* SnCaO3 (R-3, rhombohedral): an independent-particle absorption spectrum (r2SCAN, shifted to HSE06's gap) calculated energy of the absorption threshold above the fundamental gap 0.28 eV, refractive-index anisotropy at 589 nm 0.040, refractive index at a wavelength of 589 nm 1.87
* Gd6WO12 (R-3): an independent-particle absorption spectrum (r2SCAN, shifted to HSE06's gap) calculated energy of the absorption threshold above the fundamental gap 0.07 eV
* ilmenite-type ZnTiO3 (R-3), gap: HSE06, wavelength: 589, thickness: 500: an independent-particle absorption spectrum (r2SCAN, shifted to HSE06's gap) calculated energy of the absorption threshold above the fundamental gap 0.11 eV, refractive index at a wavelength of 589 nm 2.26, refractive-index anisotropy at 589 nm 0.160
* Li4Mn3V3W2O16 (Cm), gap: own, wavelength: 589, thickness: 500: r2SCAN+U calculated energy of the absorption threshold above the fundamental gap 0.27 eV, calculated Kane parameter Ep for the transition across the lowest direct bandgap 0.02 eV, refractive index at a wavelength of 589 nm 2.41, refractive-index anisotropy at 589 nm 0.384
* ordered Ge0.25Si0.75 (P-4m2, tetragonal): an independent-particle absorption spectrum (r2SCAN, shifted to G0W0's gap) calculated energy of the absorption threshold above the fundamental gap 1.87 eV, refractive-index anisotropy at 589 nm 0.007, refractive index at a wavelength of 589 nm 3.76
* NbLiCs2Te4 (Fddd, orthorhombic): an independent-particle absorption spectrum (r2SCAN+rVV10, shifted to HSE06's gap) calculated energy of the absorption threshold above the fundamental gap 0.17 eV, refractive-index anisotropy at 589 nm 0.453, refractive index at a wavelength of 589 nm 2.91
* Rb2BaCr2O8 (R-3m): r2SCAN+U calculated energy of the absorption threshold above the fundamental gap 0.17 eV, refractive-index anisotropy at 589 nm 0.022, refractive index at a wavelength of 589 nm 2.14
* tetragonal BaO2, gap: own, wavelength: 589, thickness: 500: r2SCAN calculated energy of the absorption threshold above the fundamental gap 1.56 eV, calculated Kane parameter Ep for the transition across the lowest direct bandgap 0.00 eV, refractive index at a wavelength of 589 nm 1.86, refractive-index anisotropy at 589 nm 0.132 [measured: refractive index 1.775 (at 589 nm, middle principal value)]
* Al2SiTe (C2/m, monoclinic): an independent-particle absorption spectrum (r2SCAN+rVV10, shifted to HSE06's gap) calculated energy of the absorption threshold above the fundamental gap 1.28 eV, refractive-index anisotropy at 589 nm 0.269, refractive index at a wavelength of 589 nm 3.80
* Cu2SiSe3 (Cc, monoclinic), gap: own, wavelength: 589, thickness: 500: r2SCAN calculated energy of the absorption threshold above the fundamental gap 0.10 eV, calculated Kane parameter Ep for the transition across the lowest direct bandgap 1.85 eV, refractive index at a wavelength of 589 nm 3.48, refractive-index anisotropy at 589 nm 0.374
* MgCu2SiSeS3 (Pmn21, orthorhombic): an independent-particle absorption spectrum (r2SCAN+rVV10, shifted to HSE06's gap) calculated energy of the absorption threshold above the fundamental gap 0.27 eV, refractive-index anisotropy at 589 nm 0.111, refractive index at a wavelength of 589 nm 2.58
* Al5As3Se3 (Pmm2), gap: HSE06, wavelength: 589, thickness: 500: an independent-particle absorption spectrum (r2SCAN+rVV10, shifted to HSE06's gap) calculated energy of the absorption threshold above the fundamental gap 1.14 eV, refractive index at a wavelength of 589 nm 2.75, refractive-index anisotropy at 589 nm 0.023
* GaMgAgSe3 (Cm, monoclinic): an independent-particle absorption spectrum (r2SCAN+rVV10, shifted to HSE06's gap) calculated energy of the absorption threshold above the fundamental gap 0.19 eV, refractive-index anisotropy at 589 nm 0.440, refractive index at a wavelength of 589 nm 2.64
* Hf3Sr2O8 (C2/m, monoclinic), gap: HSE06, wavelength: 589, thickness: 500: an independent-particle absorption spectrum (r2SCAN, shifted to HSE06's gap) calculated energy of the absorption threshold above the fundamental gap 0.27 eV, refractive index at a wavelength of 589 nm 1.89, refractive-index anisotropy at 589 nm 0.080
* WHg2O4 (C2/c, monoclinic): an independent-particle absorption spectrum (r2SCAN, shifted to HSE06's gap) calculated energy of the absorption threshold above the fundamental gap 0.16 eV, refractive-index anisotropy at 589 nm 0.538, refractive index at a wavelength of 589 nm 2.47
* chalcopyrite ZnSnP2 (I-42d): an independent-particle absorption spectrum (r2SCAN, shifted to HSE06's gap) calculated energy of the absorption threshold above the fundamental gap 0.04 eV, refractive-index anisotropy at 589 nm 0.029, refractive index at a wavelength of 589 nm 3.65